Calculated properties

The 119Sn Mössbauer parameters of Ca5 Se6 Sn1 (space group C2/m) was studied in r²SCAN+rVV10, where its isomer shift at Sn nuclei (CaSnO3 or SnO2 standard) equals 4.04 mm/s, its quadrupole splitting ΔEQ of Sn equals -0.03 mm/s, its principal EFG component Vzz at the Sn site equals 0.34 ×10²¹ V/m² and its electric field gradient asymmetry η at the tin nucleus equals 0.13.

Within r2SCAN meta-GGA, the 119Sn Mössbauer parameters of Sn1 Ti2 Zn1 (space group I4/mmm) is found to have an isomer shift at Sn nuclei (CaSnO3 or SnO2 standard) of 1.57 mm/s, a quadrupole splitting ΔEQ of Sn of 1.05 mm/s, a principal EFG component Vzz at the Sn site of -12.7 ×10²¹ V/m² and an electric field gradient asymmetry η at the tin nucleus of 0.00.